Calculated properties

We ran r²SCAN+rVV10 on a bilayer of α-In2Se3-type Ga2Se3 (fourfold side down) on α-In2Se3-type Ga2Se3 (fourfold side up) sliding from AcBbA BcCaB to AcBbA CaAbC stacking (sites lettered from the bottom, anions in capitals) (remark: not checked against measurements) and found that its second-order 2D elastic constant C12 of a single sheet is 38.6 N/m.